Calculated properties

We ran r2SCAN+D3(BJ)-ATM on neutral antisite zinc on the tin sublattice in SnZnSi$_{2}$O$_{7}$ (space group C2/c, No. 15) (44-atom cell) and found that its net spin magnetization integrated over the cell is 2 μ_B and its maximum local spin moment is 0.234 μ_B. We ran DFT (r2SCAN) on a neutral vacant bromine site in rock-salt KBr (54-atom cell) and found that its net spin magnetization integrated over the cell is 1 μ_B and its maximum local spin moment is 0.016 μ_B. We ran PBEsol+SOC on a substitutional niobium impurity at the aluminum site (15-fold site) in Al$_{2}$Fe$_{3}$Si$_{3}$ (space group P$\bar{1}$, No. 2) (1 in 8) and found that its net spin magnetization integrated over the cell is 1.96 μ_B, its maximum local spin moment is 0.407 μ_B and its maximum on-site orbital magnetic moment (absolute value) is 0.022 μ_B. When a neutral K vacancy (13-fold site) in K2Na2SSe (space group P4mm) (24-atom cell) is calculated with DFT (LDA), the net spin magnetization integrated over the cell is 1 μ_B and the maximum local spin moment is 0.170 μ_B. We ran DFT (PBEsol) on a substitutional zirconium impurity at the silver site in AlAgS$_{2}$ (space group P3m1, No. 156) (1 in 9) (remark: doubtful: the moment doesn't fit the electron count, so bands are partly filled on this k-mesh) and found that its net spin magnetization integrated over the cell is 0.522 μ_B and its maximum local spin moment is 0.162 μ_B. When a neutral vacant strontium site in PdSr$_{2}$Ba$_{6}$ (space group Fm$\bar{3}$m, No. 225) (36-atom cell) is calculated with r2SCAN+D3(BJ) (remark: doubtful: the moment doesn't fit the electron count, so bands are partly filled on this k-mesh), the net spin magnetization integrated over the cell is 3.75 μ_B and the maximum local spin moment is 0.122 μ_B. We ran r2SCAN+rVV10 on Zr substituting for Nb in NbVO5 (space group Pnma) (1 in 4) (remark: doubtful) and found that its net spin magnetization integrated over the cell is 0.999 μ_B. We ran DFT (PBEsol) on a neutral vacant palladium site in NiPdCo$_{4}$ (space group P$\bar{6}$m2, No. 187) (54-atom cell) (remark: doubtful) and found that its net spin magnetization integrated over the cell is 68.43 μ_B. We ran mTASK on a substitutional vanadium impurity at the germanium site in GeS$_{2}$ (space group P4$_{2}$/nmc, No. 137) (1 in 8) and found that its net spin magnetization integrated over the cell is 1 μ_B and its maximum local spin moment is 1.403 μ_B. We ran mTASK on substitutional tungsten on the nickel site in 2H-barium nickel trioxide (1 out of 6) and found that its net spin magnetization integrated over the cell is 2 μ_B and its maximum local spin moment is 0.835 μ_B. When Zr substituting for Ta (site 2 of 2) in BiTaO4 (space group P-1) (1 in 4) is calculated with DFT (r2SCAN), the net spin magnetization integrated over the cell is 1 μ_B and the maximum local spin moment is 0.210 μ_B. When a substitutional rhenium impurity at the zinc site (site 2 of 2) in alpha-V$_{2}$Zn$_{3}$O$_{8}$ (1 in 6) is calculated with LDA+U (remark: doubtful: the moment doesn't fit the electron count, so bands are partly filled on this k-mesh), the net spin magnetization integrated over the cell is 0.606 μ_B and the maximum local spin moment is 0.302 μ_B. When a substitutional cobalt impurity at the ruthenium site (site 4 of 9) in Ir$_{5}$Ru$_{9}$ (space group P3m1, No. 156) (11.1% Co) is calculated with r2SCAN+rVV10 (remark: doubtful), the net spin magnetization integrated over the cell is 1.967 μ_B. When Cr substituting for Mn in MnCuZn6 (space group P4/mmm) (1 in 4) is calculated with DFT (r2SCAN) (remark: doubtful), the net spin magnetization integrated over the cell is 14.53 μ_B. We ran DFT (PBEsol) on a neutral vacant palladium site (next to 1 Co and 11 Pd) in Pd$_{8}$Co (space group I4/mmm, No. 139) (27-atom cell) (remark: doubtful) and found that its net spin magnetization integrated over the cell is 12.92 μ_B. When a neutral vacant lithium site (site 3 of 3) in CuLi$_{3}$Cl$_{4}$ (space group R3m, No. 160) (32-atom cell) is calculated with DFT (r2SCAN), the net spin magnetization integrated over the cell is 1 μ_B and the maximum local spin moment is 0.209 μ_B.